Simulation summary

the reaction Pt(CH3)2(CO)2* → Pt(CH3)2(CO)* + CO* on Pt(111); r²SCAN+rVV10//rev-vdW-DF2 (remark: this method puts whole depositions too far uphill); ΔE$_{rxn}$ (species adsorbed separately) -0.38 eV
cyclo[CH$_2$CH$_2$CH$_2$CH$_2$CH$_2$CH$_2$CH$_2$CH]* → cyclo[CH$_2$CH$_2$CH$_2$CH$_2$CH$_2$CH$_2$CHCH]* + H* on Ir(100); optB88-vdW//rev-vdW-DF2 (remark: not checked against measurements); ΔE$_{rxn}$ (species adsorbed separately) -0.68 eV
reaction Zr(C2H5)Cp2Cl* → ZrCp2Cl* + C2H5* on Al-terminated D023-ZrAl3(110); RPBE//rev-vdW-DF2 (remark: this method puts whole depositions too far uphill); ΔE$_{rxn}$ (species adsorbed separately) -0.45 eV
the reaction Al(CH3)2Cl* → Al(CH3)2* + Cl* on Al/Ni-terminated NiAl(110) precovered with 22.4 Ni per nm², 0.94 nm² cell; rev-vdW-DF2 (remark: this method puts whole depositions too far uphill; the surface itself rearranges; the program warned about an electronic state; the layer rearranges into a higher form than its reference, and a lower one may exist; an adsorbed state may be short-lived; the layer rearranges into a lower form than its reference); ΔE$_{rxn}$ (species adsorbed separately) 0.10 eV
reaction NiCp2* → Ni(Cp)* + (Cp)* on Al-terminated Ni2Al3(10-11); optB88-vdW//rev-vdW-DF2 (remark: this method puts whole depositions too far uphill); ΔE$_{rxn}$ (species adsorbed separately) -3.19 eV
the reaction CH3C(O)CC(CH3)O* → CH3CCC(CH3)O* + O* on Co/Si-terminated CoSi2(110); r²SCAN+rVV10//rev-vdW-DF2 (remark: not checked against measurements; the surface itself rearranges); ΔE$_{rxn}$ (species adsorbed separately) -1.04 eV
(110) surface of silicon with every outermost atom terminated by a single hydrogen atom, etch step (*Si)(*SiH)SiI2 + I2(g) → (*Si)SiI3 + *SiHI (I2 breaking the Si-Si chain bond; once the site has reacted with 1 HI), lateral cell size: 1.25 nm²; rev-vdW-DF2//r²SCAN+rVV10 (remark: not checked against measurements; other bonds change too); energy of the product state with respect to the non-interacting reactants -2.56 eV
N$_2$H$_4$* dissociation to NH$_2$NH* and H* on the Rh(111) surface with 1.9 preadsorbed EtCp ligands per nm², periodic surface cell of 1.57 square nanometres; r²SCAN+rVV10//rev-vdW-DF2 (remark: not checked against measurements; the slab's lower magnetic state isn't used); ΔE$_{rxn}$ (species adsorbed separately) -0.41 eV
normal-density amorphous SiO$_2$ generated by bond switching, reaction Si-O + H2 → Si-H + H-O of one molecule with one Si-O bond, mean value for 3 representative bonds; rev-vdW-DF2 on r²SCAN+rVV10 geometries (remark: the same calculation in r2SCAN+rVV10 missed its lab check on reaction energies; the glass is a bond-switching model); net reaction energy E$_{rxn}$ (reference: molecule in vacuum and empty glass matrix, negative values favorable) 1.56 eV
the reaction Al(Me-amd)(CH3)* → Al(Me-amd)* + CH3* on Al/Cu-terminated θ-CuAl2(101), Me-amd: N,N'-dimethylacetamidinate; optB88-vdW//rev-vdW-DF2 (remark: this method puts whole depositions too far uphill); ΔE$_{rxn}$ (species adsorbed separately) 0.28 eV
reaction Ru(Me-amd)2(CO)2* + O* → Ru(Me-amd)(CO)2* + CH3NC(CH3)(O)NCH3* on Ru(0001), Me-amd: N,N'-dimethylacetamidinate; RPBE//rev-vdW-DF2 (remark: this method puts whole depositions too far uphill; a ligand is bound by another atom than usual); ΔE$_{rxn}$ (species adsorbed separately) 0.59 eV
Hf(NH$_3$)Br$_4$* → HfBr$_4$* + NH$_3$* on Hf/N-terminated HfN(100); RPBE//rev-vdW-DF2 (remark: this method puts whole depositions too far uphill); ΔE$_{rxn}$ (species adsorbed separately) 0.12 eV
Al(C$_2$H$_5$)F$_2$* → AlF$_2$* + C$_2$H$_5$* on Al/Ru-terminated RuAl(110); r²SCAN+rVV10//rev-vdW-DF2 (remark: this method puts whole depositions too far uphill; the slab's lower magnetic state isn't used); ΔE$_{rxn}$ (species adsorbed separately) -0.24 eV